When monoclinic V-Pd-Cu compound V2Pd8Cu [C2/m] is calculated with r²SCAN, the 3d orbital population per V atom (occupied states) is 3.7, the V 3d-band center vs. E_F (occupied states) is -2.13 eV, the 4d orbital population per Pd atom (occupied states) is 9.3, the Pd 4d-band center vs. E_F (occupied states) is -3.06 eV, the 3d orbital population per Cu atom (occupied states) is 9.8 and the Cu 3d-band center vs. E_F (occupied states) is -2.19 eV.
When monoclinic C13H12O4 [P21] is calculated with r2SCAN+rVV10, the 2p orbital population per C atom (occupied states) is 2.7, the centroid of the occupied C 2p PDOS (E_VBM = 0) is -4.81 eV, the 1s orbital population per H atom (occupied states) is 0.7, the centroid of the occupied H 1s PDOS (E_VBM = 0) is -5.61 eV, the 2p orbital population per O atom (occupied states) is 4.5 and the centroid of the occupied O 2p PDOS (E_VBM = 0) is -4.02 eV.
When SrCu2SbAs [P4/nmm] is calculated with r²SCAN, the 4s orbital population per As atom (occupied states) is 1.8, the As 4s-band center vs. E_F (occupied states) is -11.04 eV, the 4p orbital population per As atom (occupied states) is 4.0 and the As 4p-band center vs. E_F (occupied states) is -3.43 eV.
When Sc3PdZn2 [P-3m1] is calculated with r²SCAN, the 3d orbital population per Sc atom (occupied states) is 2.0, the Sc 3d-band center vs. E_F (occupied states) is -1.85 eV, the 4d orbital population per Pd atom (occupied states) is 9.3, the Pd 4d-band center vs. E_F (occupied states) is -3.63 eV, the 3d orbital population per Zn atom (occupied states) is 9.9 and the Zn 3d-band center vs. E_F (occupied states) is -7.35 eV.
We ran r2SCAN+rVV10 on Sb2TeSe5 [Cmcm] and found that its 5s orbital population per Sb atom (occupied states) is 1.9, its Sb 5s-band center vs. E_F (occupied states) is -8.65 eV, its 5p orbital population per Sb atom (occupied states) is 2.5, its 5s orbital population per Te atom (occupied states) is 1.9, its Te 5s-band center vs. E_F (occupied states) is -12.01 eV and its 5p orbital population per Te atom (occupied states) is 3.3.
When Li4Al3Ge3O12Cl [P-43n] is calculated with r²SCAN, the 2p orbital population per O atom (occupied states) is 5.2, the centroid of the occupied O 2p PDOS (E_VBM = 0) is -1.95 eV, the 3p orbital population per Cl atom (occupied states) is 5.7 and the centroid of the occupied Cl 3p PDOS (E_VBM = 0) is -0.04 eV.
We ran r²SCAN on tetragonal Ba-Mg-Zn-Sn compound Ba2MgZn3Sn4 [P-4m2] and found that its 5p orbital population per Sn atom (occupied states) is 3.8 and its Sn 5p-band center vs. E_F (occupied states) is -2.39 eV.
We ran r²SCAN on tetragonal Ca-La-Ag compound CaLa5Ag4 [P4/mmm] and found that its 5d orbital population per La atom (occupied states) is 2.3, its La 5d-band center vs. E_F (occupied states) is -1.46 eV, its 4f orbital population per La atom (occupied states) is 0.1, its La 4f-band center vs. E_F (occupied states) is -1.33 eV, its 4d orbital population per Ag atom (occupied states) is 9.7 and its Ag 4d-band center vs. E_F (occupied states) is -5.07 eV.
When monoclinic Fr2Hg3Cl8 (francium mercury chloride) [Cm] is calculated with r2SCAN+rVV10, the 5d orbital population per Hg atom (occupied states) is 9.9, the centroid of the occupied Hg 5d PDOS (E_VBM = 0) is -5.36 eV, the 3p orbital population per Cl atom (occupied states) is 5.6 and the centroid of the occupied Cl 3p PDOS (E_VBM = 0) is -1.43 eV.
When Ba2PdPtGa6 [R-3m] is calculated with r²SCAN, the 5p orbital population per Ba atom (occupied states) is 5.9, the Ba 5p-band center vs. E_F (occupied states) is -14.06 eV, the 4d orbital population per Pd atom (occupied states) is 9.2, the Pd 4d-band center vs. E_F (occupied states) is -4.25 eV, the 5d orbital population per Pt atom (occupied states) is 9.0 and the Pt 5d-band center vs. E_F (occupied states) is -3.74 eV.
We ran r2SCAN+rVV10 on hexagonal TaWSe4 (tantalum tungsten selenide) [P-6m2] and found that its 5d orbital population per Ta atom (occupied states) is 3.9, its 5d orbital population per W atom (occupied states) is 5.0, its W 5d-band center vs. E_F (occupied states) is -3.02 eV, its 4p orbital population per Se atom (occupied states) is 4.3 and its Se 4p-band center vs. E_F (occupied states) is -3.36 eV.
We ran r2SCAN+rVV10 on C15H13ClN4O [P-1] and found that its 2p orbital population per C atom (occupied states) is 2.7, its centroid of the occupied C 2p PDOS (E_VBM = 0) is -4.89 eV, its 1s orbital population per H atom (occupied states) is 0.7, its centroid of the occupied H 1s PDOS (E_VBM = 0) is -5.93 eV, its 2p orbital population per O atom (occupied states) is 4.7 and its centroid of the occupied O 2p PDOS (E_VBM = 0) is -3.79 eV.
When trigonal Sr2Ni3CuGe2 (strontium nickel copper germanide) [P3m1] is calculated with r²SCAN, the 4p orbital population per Ge atom (occupied states) is 3.6 and the Ge 4p-band center vs. E_F (occupied states) is -3.34 eV.
When orthorhombic Cu3MnGa2Se6 (copper manganese gallium selenide) [Fdd2] is calculated with r²SCAN, the 4p orbital population per Ga atom (occupied states) is 1.7, the 4p orbital population per Se atom (occupied states) is 4.7 and the Se 4p-band center vs. E_F (occupied states) is -3.42 eV.
We ran r2SCAN+U on monoclinic Tl2PbNpCl8 (thallium lead neptunium chloride) [P2/m] and found that its 6d orbital population per Np atom (occupied states) is 2.1, its 5f orbital population per Np atom (occupied states) is 3.8, its centroid of the occupied Np 5f PDOS (E_VBM = 0) is -1.64 eV, its 3p orbital population per Cl atom (occupied states) is 5.4 and its centroid of the occupied Cl 3p PDOS (E_VBM = 0) is -2.25 eV.
When monoclinic HfZr2Co4As4 (hafnium zirconium cobalt arsenide) [Pm] is calculated with r²SCAN, the 4s orbital population per As atom (occupied states) is 1.5, the As 4s-band center vs. E_F (occupied states) is -12.29 eV, the 4p orbital population per As atom (occupied states) is 3.8 and the As 4p-band center vs. E_F (occupied states) is -4.51 eV.
We ran r2SCAN+rVV10 on C11H12N2O4S [P-1] and found that its 2p orbital population per C atom (occupied states) is 2.8, its centroid of the occupied C 2p PDOS (E_VBM = 0) is -5.15 eV, its 1s orbital population per H atom (occupied states) is 0.7, its centroid of the occupied H 1s PDOS (E_VBM = 0) is -5.47 eV, its 2p orbital population per O atom (occupied states) is 4.6 and its centroid of the occupied O 2p PDOS (E_VBM = 0) is -4.06 eV.
When orthorhombic NiScAlO4 (nickel scandium aluminum oxide) [Imma] is calculated with r2SCAN+U, the 3d orbital population per Ni atom (occupied states) is 8.2, the centroid of the occupied Ni 3d PDOS (E_VBM = 0) is -2.80 eV, the 3d orbital population per Sc atom (occupied states) is 1.2, the centroid of the occupied Sc 3d PDOS (E_VBM = 0) is -3.65 eV, the 3p orbital population per Al atom (occupied states) is 0.7 and the centroid of the occupied Al 3p PDOS (E_VBM = 0) is -4.16 eV.
When V2CoIr [P4/mmm] is calculated with r²SCAN, the 3d orbital population per V atom (occupied states) is 3.9, the V 3d-band center vs. E_F (occupied states) is -2.06 eV, the 3d orbital population per Co atom (occupied states) is 7.8, the Co 3d-band center vs. E_F (occupied states) is -2.02 eV, the 5d orbital population per Ir atom (occupied states) is 7.9 and the Ir 5d-band center vs. E_F (occupied states) is -3.77 eV.
When rhombohedral GeSb2Te4 (GST124) [R3m] is calculated with r2SCAN+rVV10, the 4s orbital population per Ge atom (occupied states) is 1.8, the centroid of the occupied Ge 4s PDOS (E_VBM = 0) is -7.66 eV, the 4p orbital population per Ge atom (occupied states) is 2.3, the 5s orbital population per Sb atom (occupied states) is 1.9, the centroid of the occupied Sb 5s PDOS (E_VBM = 0) is -9.37 eV and the 5p orbital population per Sb atom (occupied states) is 2.8.
When NaHoP4O12 [P21/c] is calculated with r²SCAN, the 5d orbital population per Ho atom (occupied states) is 1.1, the centroid of the occupied Ho 5d PDOS (E_VBM = 0) is -3.54 eV, the 3p orbital population per P atom (occupied states) is 1.1, the centroid of the occupied P 3p PDOS (E_VBM = 0) is -5.57 eV, the 2p orbital population per O atom (occupied states) is 5.0 and the centroid of the occupied O 2p PDOS (E_VBM = 0) is -2.72 eV.
We ran r²SCAN on tetragonal LaRuSbO [P4/nmm] and found that its 5d orbital population per La atom (occupied states) is 1.4, its La 5d-band center vs. E_F (occupied states) is -4.18 eV, its 4f orbital population per La atom (occupied states) is 0.2, its La 4f-band center vs. E_F (occupied states) is -3.36 eV, its 4d orbital population per Ru atom (occupied states) is 7.6 and its Ru 4d-band center vs. E_F (occupied states) is -1.94 eV.
We ran r2SCAN+rVV10 on Mg4SiTe6 [Cc] and found that its 3p orbital population per Si atom (occupied states) is 2.5, its 5s orbital population per Te atom (occupied states) is 1.8, its centroid of the occupied Te 5s PDOS (E_VBM = 0) is -10.60 eV, its 5p orbital population per Te atom (occupied states) is 5.0 and its centroid of the occupied Te 5p PDOS (E_VBM = 0) is -2.03 eV.
When La4Cu2Au5 [P2/m] is calculated with r²SCAN, the 5d orbital population per Au atom (occupied states) is 9.6 and the Au 5d-band center vs. E_F (occupied states) is -5.02 eV.